Simulation summary

| Crystal | Theory | Energy from the start [eV] |
|---|---|---|
| Si: the Si(001) surface with 1 N, 1 O and 1 Si added, structure 11d79b | PBEsol | -0.86 |